{"compound": "TaCr2", "space_group": "Fd-3m", "system": "+2.25% biaxial strain in the (111) plane", "method": "GAM", "density of states within about 0.2 eV of the Fermi level [states/eV per atom]": 1.007, "energy relative to the unstrained cell [meV/atom]": 16.23, "mean in-plane stress, positive in tension [GPa]": 8.928}
{"compound": "NbWAu8", "space_group": "Cmmm, No. 65", "method": "rev-vdW-DF2", "density of states within about 0.2 eV of the Fermi level [states/eV per atom]": 0.468}
{"compound": "TaRu3Co2", "space_group": "P-6m2, No. 187", "method": "DFT (PBEsol)", "density of states within about 0.2 eV of the Fermi level [states/eV per atom]": 1.134, "spin polarisation near the Fermi level [%]": 10.77, "shear modulus (Hill average) [GPa]": 90.31, "Young's modulus (Hill average) [GPa]": 244.1, "elastic constant C11 [GPa]": 405.2, "elastic constant C12 [GPa]": 228.0}
{"compound": "NiB", "space_group": "Cmcm, No. 63", "system": "+4.5% [100]/[010] shear strain", "method": "MVS", "density of states within about 0.2 eV of the Fermi level [states/eV per atom]": 0.285, "mean Fermi velocity [10⁵ m/s]": 4.635}